Within r2SCAN+rVV10, HgZn$_2$Be$_2$S$_5$ (No. 5) is found to have a theoretical density of 4.67 g cm⁻³, an energy relative to the most stable decomposition products of 30 meV/atom and a cohesion energy of 3.62 eV per atom.

Within DFT (r2SCAN), Sc2O2S (P21/m) is found to have a theoretical density of 3.49 g cm⁻³, an energy relative to the most stable decomposition products of 54 meV/atom and a cohesion energy of 6.62 eV per atom.